| Compound | Case | Functional | Remark | Result |
|---|---|---|---|---|
| zinc-blende indium monophosphide | niobium replacing indium, spin magnetic moments of 1 and 2 μB in charge states +1 and 0, respectively | r²SCAN | such values missed their lab check | relaxation energy (charge +1, from the geometry of charge 0) 0.12 eV; Huang Rhys factor (charge +1, from the geometry of charge 0) 5.1; effective phonon energy (charge +1, along the +1/0 configuration coordinate) 21 meV; relaxation energy (charge 0, from the geometry of charge +1) 0.12 eV; Huang Rhys factor (charge 0, from the geometry of charge +1) 5.0; effective phonon energy (charge 0, along the +1/0 configuration coordinate) 22 meV |
| ZrO2:(Ba,W) in the polar Pca2₁ phase, on 3.12% and 3.12% of cation sites respectively | stress-free, single Zr30BaWO64 special quasirandom structure, collective polarization reversal through the nonpolar tetragonal intermediate | GGA-PBEsol | not checked against measurements | switching barrier 31.0 meV per formula unit; energy of the reversed state relative to the start, with the dopants left in place -10.3 meV per formula unit; spontaneous polarization (half the charge switched along c) 52.6 μC/cm² |